Computed values

| Compound | Space group | System | Theory | Remark | Result |
|---|---|---|---|---|---|
| (10-10) face of α-quartz SiO2 carrying 7.6 vicinal silanol groups per nm² | - | etch step (*O)3SiF + HF(g) → (*O)2SiF2 + *OH (HF breaking the Si-O back bond, with a neighbouring group of the surface as the proton's relay), in-plane cell area of 1.31 nm² | r2SCAN+rVV10 | - | equilibrium length of the product's new Si-F bond 1.59 Å; shorter newly formed O-H bond length in the product 0.96 Å; product O-H bond length, longer of two newly formed bonds 0.97 Å |
| WC | P-6m2 | Pd migration by the interstitial mechanism | optB86b-vdW on r2SCAN geometries | not checked against measurements | migration energy in the (001) plane 1.62 eV; upper-bound activation energy for migration in three dimensions 3.71 eV; solution energy at the highest saddle point, relative to bulk Pd 12.91 eV |
| amorphous InGaZnO_x (In/Ga/Zn molar ratio 3/2/1) | - | O atom (bonded to 4 In; 2.55 Å from the defect) at interstitial H (charge -1; as a hydroxyl; nearest metals Ga at 2.5 Å, In at 2.7 Å, In at 2.9 Å, In at 2.9 Å and In at 3.0 Å) | r²SCAN | not checked against measurements; a learned potential made the glass; it may ionize in a larger cell; metals trap two of the electrons, and in HSE06 such forms are almost never as stable as charge +1; includes a lasting rearrangement of the glass; without the cell's charged background, about 0.2 eV higher per unit of positive charge; with the core hole its sign may differ | O 1s binding energy shift without final-state effects, relative to the O average in the defect-free film -0.04 eV; change in the atom's initial-state O 1s binding energy on introducing the defect -0.15 eV |
| Hf0.5Zr0.5O2/SiO2 gate stack on Si(001) | - | O atom (bonded to 2 Si at 1.61 to 1.65 Å with an angle of 148°; 2.2 Å from the defect's centre; 1.1 Å into the amorphous SiO2 from the Si/SiO2 interface at the channel's upper face) at an O vacancy (charge 0; 0.1 Å into the amorphous SiO2 from the Si/SiO2 interface at the channel's upper face) in a stack | HSE06 ΔSCF | atoms' shifts narrowly missed their lab check; one small model of the interface | O 1s core-level shift relative to the mean binding energy inside the defect-free amorphous SiO2 on the channel's upper face -0.62 eV |
| a-HfO2-coated a-Al2O3 | - | Hf atom (bonded to 5 O at 1.97 to 2.11 Å; 6.0 Å from the defect's centre; 0.8 Å into the amorphous HfO2 from the interface) at interstitial H (charge +1; 1.9 Å into the amorphous Al2O3 from the interface) in a stack | PBEsol ΔSCF on HSE06 geometries | atoms' shifts narrowly missed their lab check; one small model of the interface; the frozen core made Hf's shifts 21% too large in test molecules | Hf 4f chemical shift from the average binding energy in the bulk-like region of the amorphous HfO2 in the absence of the defect 0.17 eV; initial-state component of the Hf 4f binding-energy shift, referenced to the average peak position inside the pristine a-HfO2 -0.03 eV; Hf 4f binding energy shift arising from final-state effects, relative to the average line inside the amorphous HfO2 in the absence of the defect 0.20 eV |
| the reaction SiH2N(CH3)2* → SiHN(CH3)2* + H* on Mo/Si-terminated tetragonal MoSi2(110) | - | - | harmonic transition-state theory on RPBE//rev-vdW-DF2 | - | log10 of the forward rate coefficient in s⁻¹ at 200 °C 12.5; log10 of the forward rate coefficient in s⁻¹ at 300 °C 12.8; log10 of the forward rate coefficient in s⁻¹ at 400 °C 13.0; base-10 logarithm of the per-site reverse rate constant in s⁻¹ at 300 °C and unit coverages 12.3 |
| the reaction CH2CN* → CHCN* + H* on Co/Si-terminated CoSi2(110) | - | - | rev-vdW-DF2 | not checked against measurements | reaction energy with each species adsorbed separately 0.22 eV |
| amorphous InGaZnO_x (In/Ga/Zn molar ratio 2/1/1) | - | random O atom, no defects | r2SCAN with half a core hole | such values missed their lab check; a learned potential made the glass | site-averaged O K-edge XANES onset energy (6 sites with 3 In nearest neighbors, 0.25 Mb cross-section criterion, 1 eV broadening, energy scale aligned with the measured ZnO peak) 531.05 eV; average O K-edge NEXAFS onset energy (7 sites each bonded to 3 In and 1 Ga, 0.25 Mb cross-section criterion, 1 eV broadening, aligned using the experimental ZnO peak) 531.94 eV; average O K-edge NEXAFS onset energy (7 sites each bonded to 3 In and 1 Zn, 0.25 Mb cross-section criterion, 1 eV broadening, aligned using the experimental ZnO peak) 531.50 eV; site-averaged O K-edge XANES onset energy (7 sites with 4 In nearest neighbors, 0.25 Mb cross-section criterion, 1 eV broadening, energy scale aligned with the measured ZnO peak) 531.38 eV; average O K-edge NEXAFS onset energy (6 sites each bonded to 1 In and 2 Ga, 0.25 Mb cross-section criterion, 1 eV broadening, aligned using the experimental ZnO peak) 532.34 eV; 4-site average of the K-shell photoabsorption threshold E_th of O in a coordination environment of 1 In, 2 Ga and 1 Zn (0.25 Mb crossing, 1 eV smearing, calibrated to the experimental ZnO peak position) 532.51 eV |
| ZrSi2 | No. 63 | Re hopping between interstitial positions, unit cell chosen so that c < a < b | PBEsol on r2SCAN geometries | not checked against measurements | migration energy in the (010) plane 3.52 eV; upper-bound activation energy for migration in three dimensions 6.11 eV; solution energy at the highest saddle point, relative to bulk Re 4.38 eV |
| antipolar orthorhombic (Pbca) HfO2 with Y on 6.25% of the cation sites and compensating vacancies on 1.56% of the O sites, with the dopants filling adjacent cation planes in turn, normal to the polar phase's c axis | - | stress-free, Hf30Y2O63 cell | HSE06 on r2SCAN+rVV10 geometries | not checked against measurements | energy difference from the polar Pca2_1 phase, E − E(Pca2_1) -12.5 meV per formula unit |
| solid Pd(C12H28NP2Te2)2 (C12H28NP2Te2 has SMILES CC(C)P(=[Te])(N=P([Te-])(C(C)C)C(C)C)C(C)C) | - | P-1 molecular crystal with 1 formula unit in the primitive unit cell | r2SCAN+rVV10//rev-vdW-DF2 | the same calculation in rev-vdW-DF2 missed its lab check on differences between like compounds; melting and decomposition are ignored; a very soft mode may overstate the entropy and pressure | base-10 logarithm of the vapor pressure in Pa at 25 °C -19.0; base-10 logarithm of the vapor pressure in Pa at 350 °C 1.3; base-10 logarithm of the vapor pressure in Pa at 400 °C 2.6; base-10 logarithm of the vapor pressure in Pa at 450 °C 3.8; T_sub at a vapor pressure of 1 Torr 653 K |
| fluorinated monoclinic HfO2(001), with 7.6 bridging F per nm² | - | O atom (in C6H15O3Si; bonded to C and Si; one of 2 alike) of reacted Si(OEt)4 (split into C6H15O3Si (on Hf and O) and C2H5O (on Hf)), coverage 0.95 per nm² | r2SCAN ΔSCF on r2SCAN+rVV10 geometries | its lab check passed, but had no case like this; one of several forms of this termination; the surface is metastable, as it has a lower form; other products may be lower | BE(O 1s) relative to E_vac of the surface prior to adsorption (single-line experimental calibration) 537.94 eV; O 1s CLS relative to the substrate component 1.50 eV; initial-state component of the O 1s binding energy shift with respect to the substrate line 0.03 eV; final-state (screening) contribution to the O 1s binding energy shift from the substrate line 1.47 eV |
| ordered Mg0.25Zn0.75Se | No. 215 | Zn-site Sr, ordered alloy, at the chemical-potential limit that minimizes the defect formation energy, μ_Sr = -3.01 eV and μ_Zn = 0 eV referenced to the elements | r2SCAN with HSE06 band edges | not converged with the cell's size; not checked against measurements | defect formation energy of the +2 charge state for E_F at the valence band edge 2.02 eV; defect formation energy of the 0 charge state for E_F at the valence band edge 1.53 eV; formation energy (E_F = E_g/2) 1.53 eV |
| free-standing (101)-oriented anatase TiO2 film (I41/amd, 6 cation layers thick) | - | 2×1, bare, 1 Zn for Ti and 1 O vacancy per cell (39 Å²), dopants in the cation layer just beneath the outermost one | one-shot HSE06 on r2SCAN+rVV10 orbitals and geometries | not checked against measurements; the k-mesh can miss a band edge | ionisation energy at the face closer to the dopants 7.98 eV; ionization energy I of the face farther from the dopants 8.31 eV |
| AlAs (F-43m) with Sn on 3.12% of the Al sites (6.8×10²⁰ cm⁻³) | - | periodic array of neutral dopants, at the undoped r2SCAN lattice, no spin-orbit coupling | HSE06 on r2SCAN geometries | this method missed its lab check; its carriers are neither clearly free nor bound | calculated dopant-induced band-gap change ΔE_g between host-derived band edges -0.024 eV |
| diamond(111), with one H on each top C atom | - | etch step (*C)3CH + H2O(g) → (*C)2CH(OH) + *CH (H2O breaking the C-C back bond), 0.88 nm² cell | r2SCAN+rVV10 | charges from the smooth valence density | Σq_Bader (gas-derived atoms, TS) -0.51 e; net Bader charge on the atoms originating from the gas, with the products adsorbed -0.57 e |